First-principles data

Calculations on the triclinic Pb2B2O5(010) surface (P1, triclinic) with r2SCAN yield a surface energy of 0.51 J m-2.
With r2SCAN, we obtain for the (201) surface of Mn2Pd5Zn (Pbam) a surface energy of 1.53 J m-2.
With r2SCAN, we obtain for the hexagonal Ta3AlC2(20-21) surface (P6_3/mmc, hexagonal) a surface energy of 2.47 J m-2.
With r2SCAN, we obtain for the (10-12) surface of Zn2Zr3O8 (P63mc) a surface energy of 1.18 J m-2.
Calculations on the pyrochlore Ca2Ta2O7(111) surface with r2SCAN (remark: may be polar) yield a surface energy of 2.23 J m-2.
Calculations on the tetragonal AgGaSnS4(001) surface (I-4, tetragonal) with r2SCAN+rVV10 yield a surface energy of 0.42 J m-2.
Calculations on the (0001) surface of Pd2SnSe3 (P-3m1) with r2SCAN yield a surface energy of 0.32 J m-2.
With r2SCAN, we obtain for the monoclinic Ag2SiS3(001) surface (P2_1/c, monoclinic) a surface energy of 0.22 J m-2.
With r2SCAN, we obtain for the D022-TiGa3(112) surface (I4/mmm, tetragonal) a surface energy of 1.34 J m-2.
Calculations on the D023 HfAl3(001) surface with r2SCAN yield a surface energy of 1.75 J m-2.
Calculations on the trigonal BaSn2(10-11) surface (P-3m1, trigonal) with r2SCAN yield a surface energy of 0.55 J m-2.
With r2SCAN, we obtain for the HP-LaPdSn(21-31) surface a surface energy of 1.05 J m-2.
Calculations on the (111) surface of TcSi (P213) with r2SCAN yield a surface energy of 2.47 J m-2.
With r2SCAN, we obtain for the tetragonal MoNi8(301) surface (I4/mmm, tetragonal) a surface energy of 2.32 J m-2.
With r2SCAN+rVV10, we obtain for the (0001) surface of GdBiTe3 (R3m) a surface energy of 0.17 J m-2.
Calculations on the (100) surface of Ba2UO5 (C2/c) with r2SCAN yield a surface energy of 0.63 J m-2.
Calculations on the orthorhombic Fe3Al2Si4(023) surface (Cmcm, orthorhombic) (spin-restricted) with r2SCAN yield a surface energy of 2.10 J m-2.
With PBEsol, we obtain for the orthorhombic V2BC(010) surface (Cmcm, orthorhombic) a surface energy of 2.46 J m-2.
With r2SCAN+rVV10, we obtain for the orthorhombic Hf2CuSi4(061) surface (Cmcm, orthorhombic) a surface energy of 1.94 J m-2.
Calculations on the monoclinic CeTe2I2(001) surface (C2/m, monoclinic) with r2SCAN+rVV10 yield a surface energy of 0.11 J m-2.
Calculations on the L10 TiAl(100) surface with r2SCAN yield a surface energy of 2.06 J m-2.
With r2SCAN, we obtain for the trigonal BaCd2P2(10-11) surface (P-3m1, trigonal) a surface energy of 0.44 J m-2.
Calculations on the clinopyroxene MgGeO3(110) surface with r2SCAN yield a surface energy of 1.02 J m-2.
Calculations on the (20-23) surface of TlSc4S3 (P63/mmc) with r2SCAN yield a surface energy of 1.08 J m-2.
Calculations on the cubic Ce3Ga(210) surface (Pm-3m, cubic) with r2SCAN yield a surface energy of 1.09 J m-2.
Calculations on the (101) surface of Nd(HCO2)(SO4)·H2O (P41) with r2SCAN+rVV10 yield a surface energy of 0.64 J m-2.
Calculations on the (210) surface of Mg2Cd2Te3Se (C2) with r2SCAN+rVV10 yield a surface energy of 0.45 J m-2.
With r2SCAN, we obtain for the rhombohedral Nb3Mo3SnGe(0001) surface (R3, rhombohedral) a surface energy of 2.49 J m-2.
Calculations on the rhombohedral Li2BiCo3O8(01-12) surface (R-3m, rhombohedral) (spin-restricted) with r2SCAN+U (remark: may be polar) yield a surface energy of 1.40 J m-2.
Calculations on the chalcopyrite ZnGeSb2(102) surface (I-42d, tetragonal) with PBEsol yield a surface energy of 0.61 J m-2.
Calculations on the (01-12) surface of TiNb4Mo3 (R-3m) with PBEsol yield a surface energy of 2.94 J m-2.
With r2SCAN, we obtain for the defect chalcopyrite CdAl2Te4(101) surface (remark: may be polar) a surface energy of 0.38 J m-2.